DFT results

compound; symmetry; method; remark; ω_max(Γ) [cm^-1]
Ta3NbNi2; Fmm2; PET-OMat-S (machine-learned potential); without LO-TO splitting; 321